DFT-PBE predicts that Al2ZnO4 in Pnma has an electron band mass of 0.33 mₑ.
WC predicts that ZnCaAsI in Pmm2 has an electron band mass of 0.19 mₑ.
DFT-r2SCAN gives cubic AlCs3F6 in Fm-3m (-1% uniaxial strain along [111]) an electron band mass of 0.44 mₑ.
DFT-r2SCAN gives Ge2ZrHfO6 in Pmm2 an electron band mass of 0.52 mₑ.
revPBE+D3(BJ) gives SnSi3O8 in C2 (-3.6% biaxial strain in the (001) plane, other dimensions held) an electron band mass of 0.77 mₑ.
PBE+D3(BJ) gives WSSe in Cm (+1.6% biaxial strain in the (100) plane) (remark: doubtful) an electron band mass of 0.50 mₑ.
DFT-PBEsol predicts that ZrOS in F-43m has an electron band mass of 0.44 mₑ.
DFT-r2SCAN predicts that Ba4InNbO8 in C2/m (remark: doubtful) has an electron band mass of 2.27 mₑ.